Simulation summary

We ran HSE06 hybrid DFT on Cl on Se's site in 2H-WSe2 [P63/mmc] (remark: a further charge may be stable; this method missed its lab check) and found that its most positive thermodynamically stable charge state is 1 e and its lowest stable charge state is 0.00 e.

We ran r2SCAN+rVV10 on Pca2₁ Hf0.5Zr0.5O2 with 12.5% Sb on cation sites, compensated by vacancies on 3.12% of O sites (unstressed, disorder represented by a single Hf14Zr14Sb4O62 quasirandom cell) (remark: not checked against measurements; uncertain, as one strain is very soft) and found that its Hill bulk modulus, BH is 171 GPa and its shear modulus (Voigt–Reuss–Hill average) is 84 GPa.

We ran transition-state theory on HSE06-D3(BJ)//r2SCAN+rVV10 on the etch step (*N)3Si(NH2) + HF(g) + NH3(g) → (*N)3SiF + NH3(g) + NH3(g) (HF replacing NH2, with NH3 as the proton's relay) on amorphous Si3N4 with 4.3 NH2 and 4.3 NH per nm² (at the Si that starts bonded to N at 1.72, N at 1.75, N at 1.77 and N at 1.77 Å, whose 1.72 Å bond breaks, 1.16 nm² cell) (remark: r2SCAN+rVV10 missed its lab check on barriers; a lower adsorbed state, with the proton already passed, may exist; a proton is already shared or passed in the adsorbed state; its edge-sharing tetrahedra may be unusually reactive; one patch of a glass that a learned potential made; one site of one small amorphous model; the surface is metastable, as it has a lower form) and found that its log₁₀[k(25 °C)/s⁻¹] for reaction from the adsorbed complex is -11.2, its log₁₀[k(250 °C)/s⁻¹] for reaction from the adsorbed complex is -1.1 and its log₁₀[k(600 °C)/s⁻¹] for reaction from the adsorbed complex is 4.3.

We ran transition-state theory on r2SCAN+rVV10 (no better than guessing on published processes) on the initial uptake of (1,3-cyclohexadiene)(p-cymene)ruthenium after the inhibitor (dimethylamino)trimethylsilane (100 Pa; a full layer wherever it stays) on Ru(0001) (bare) versus SiOCH, represented by methylated amorphous SiO2 with 2.8 Si–CH3 and 1.4 OH per nm² (gas-phase precursor at a pressure of 10 Pa) (remark: this method missed its lab check on sticking probabilities; first steps on ideal surfaces, not a film's selectivity; one patch of a glass that a learned potential made; the limits are for a further step that takes 1 s or no time; the slab may have a lower form; this approach missed its lab check on selectivity; uptake on Ru(0001) is rough; uptake on SiOCH is rough) and found that its lower limit of log10 r_uptake(Ru(0001)) − log10 r_uptake(SiOCH) at 250 °C is 4.6, its lower limit of log10 r_uptake(Ru(0001)) − log10 r_uptake(SiOCH) at 350 °C is 4.0, its upper limit of log10 of the uptake rate on Ru(0001) over that on SiOCH at 250 °C is 5.8 and its upper limit of log10 of the uptake rate on Ru(0001) over that on SiOCH at 350 °C is 7.0.